r2SCAN+U gives Cs3MnO3 (space group P21/c, monoclinic) a net moment of 0.00 μB per atom. r²SCAN gives a (01-18) slab of CuPt-ordered GaAs0.5P0.5 (space group R3m, rhombohedral) a surface energy of 0.80 J/m². a learned potential, harmonic, on a structure that the potential relaxed and DFT didn't gives FeNb2O6 (ferrous niobate) (space group P42/mnm, tetragonal) a lowest optical phonon at Γ (negative if imaginary) by a learned potential of -114 cm⁻¹, a highest phonon at Γ without the LO shift by a learned potential of 873 cm⁻¹, a lowest phonon among the waves that double the cell (negative if imaginary) by a learned potential of -117 cm⁻¹, a most imaginary phonon (negative, or 0 if there is none) by a learned potential of -117 cm⁻¹ and a top of the phonon spectrum by a learned potential of 874 cm⁻¹. r²SCAN predicts that WSi (space group P-6m2, hexagonal) has an energy of formation of -0.04 eV per atom. Boltzmann equation in PET-MAD, on a structure that the potential relaxed and DFT didn't gives CuCdGeSiAs3Te (space group P1, triclinic) (temperature: 300) a share of the lattice thermal conductivity that is tunnelling between modes at 300 K by the Boltzmann equation in a learned potential of 1.28 %, a share of the heat-carrying phonons' scattering that is by four-phonon collisions at 300 K by the Boltzmann equation in a learned potential of 9.4 %, a free path beyond which half of the heat is carried at 300 K by the Boltzmann equation in a learned potential of 136.2 nm, a lattice thermal conductivity along a at 300 K by the Boltzmann equation in a learned potential of 5.37 W/(m K), a lattice thermal conductivity along b at 300 K by the Boltzmann equation in a learned potential of 5.51 W/(m K) and a lattice thermal conductivity along c at 300 K by the Boltzmann equation in a learned potential of 5.36 W/(m K). HSE06, on the structure from r2SCAN+U, of the electrons alone, at long wavelengths gives Cr2Ti2O7 (space group P-1, triclinic) a refractive index of 2.315 and a birefringence of 0.133. r²SCAN gives Na4B5C5 (space group Cm) a net moment of 0.00 μB per atom. HSE predicts that TiGeO4 (space group I41md, tetragonal) has a net moment of 0.00 μB per atom. r²SCAN predicts that VCr3Si (space group R3m) has an energy of formation of -0.26 eV per atom. r2SCAN+rVV10 gives luzonite-type In0.75Ga0.25As (space group P-43m, cubic) a lattice thermal conductivity in its best direction at 300 K by the Boltzmann equation in r2SCAN of 18.07 W/(m K) and a rise in the lattice thermal conductivity in r2SCAN with dispersion forces at 300 K with one isotope of each element of 0.2 %. r²SCAN gives Be2B2O5 (space group P21, monoclinic) (temperature: 300) a lattice thermal conductivity in its best direction at 300 K by the Boltzmann equation in r2SCAN of 97.59 W/(m K), a mean lattice thermal conductivity with one isotope of each element at 300 K by the Boltzmann equation in r2SCAN of 75.36 W/(m K), a share of the heat-carrying phonons' scattering that is by four-phonon collisions at 300 K by the Boltzmann equation in r2SCAN of 2.1 %, a free path beyond which half of the heat is carried at 300 K by the Boltzmann equation in r2SCAN of 149.7 nm, a lattice thermal conductivity along a at 300 K by the Boltzmann equation in r2SCAN of 64.37 W/(m K) and a lattice thermal conductivity along b at 300 K by the Boltzmann equation in r2SCAN of 97.59 W/(m K). HSE predicts that Ca3Sc4O8 (space group R-3m, rhombohedral) has a theoretical band gap of 0.00 eV. r²SCAN gives TaO2Br (tantalum dioxide bromide) (space group Cmcm, orthorhombic) an energy of formation of -2.48 eV per atom. perturbation theory (r2SCAN) gives Te4S (space group P3221, trigonal) (temperature: 300, bands: hse06, carriers: holes, doping: 19) an electronic permittivity, as AMSET was given it of 19.2. Boltzmann equation in r2SCAN+rVV10 predicts that Na5InSe4 (space group Pbca, orthorhombic) (temperature: 300) has a mean width of the phonons, as a share of their frequency, in r2SCAN with dispersion forces at 300 K of 2.8 % and a share of the lattice thermal conductivity that is tunnelling between modes in r2SCAN with dispersion forces at 300 K of 24 %. r2SCAN+rVV10 gives Y4N3S (space group R-3m, rhombohedral) a width of the clear window above the lowest plasmon of 1.19 eV, a width of the hyperbolic range of photon energy of 0.13 eV, a chroma C* of 24, a lightness L* of 36, a redness a* of 5 and a yellowness b* of -23. r²SCAN gives Ba2InPaS6 (space group P21/c, monoclinic) a static permittivity of 19.2. Boltzmann equation in PET-MAD, on a structure that the potential relaxed and DFT didn't predicts that NaGa2GeAs2P (space group R3m) (temperature: 300) has a share of the lattice thermal conductivity that is tunnelling between modes at 300 K by the Boltzmann equation in a learned potential of 1.55 %, a share of the heat-carrying phonons' scattering that is by four-phonon collisions at 300 K by the Boltzmann equation in a learned potential of 15.5 %, a free path beyond which half of the heat is carried at 300 K by the Boltzmann equation in a learned potential of 29.2 nm, a lattice thermal conductivity along a at 300 K by the Boltzmann equation in a learned potential of 7.89 W/(m K), a lattice thermal conductivity along b at 300 K by the Boltzmann equation in a learned potential of 7.89 W/(m K) and a lattice thermal conductivity along c at 300 K by the Boltzmann equation in a learned potential of 1.48 W/(m K). r²SCAN predicts that Ir5Si3 (space group Pbam, orthorhombic) has a bulk modulus of 252 GPa. r²SCAN predicts that Hg2Nb2O7 (space group Fd-3m) has a shear modulus of 75 GPa and a Young's modulus of 195 GPa. linear response in r2SCAN predicts that La2SiO (space group P4/nmm, tetragonal) (spin-orbit: if heavy) has an electron-phonon coupling λ of 0.35. HSE gives Tl2ZnTe2 (space group Ibam) a theoretical band gap of 0.97 eV. r2SCAN+U predicts that Cs3NiO3 (space group P21/c) has a density of 5.12 g/cm³ and an energy above competing phases of -11 meV/atom. r²SCAN predicts that Sr2Fe3Al9 (space group Cmcm, orthorhombic) has an energy of formation of -0.14 eV per atom.